Computed values

When a pair made of Mn on the Ga site and As on the N site (MnGa–AsN) in gallium nitride (GaN) (charge 0, spin 2, about C3v symmetry, nucleus: Ga with 3 N at 1.93 to 1.94 Å and 1 As at 2.30 Å, 3.86 Å from the atom with the most spin, mean of 3 alike) is calculated with HSE06 (remark: the isotropic part lacks core polarization), the principal ⁶⁹Ga hyperfine value (smallest in size) is 8.63 MHz, the principal ⁶⁹Ga hyperfine value (middle in size) is 8.91 MHz and the principal ⁶⁹Ga hyperfine value (largest in size) is 11.2 MHz.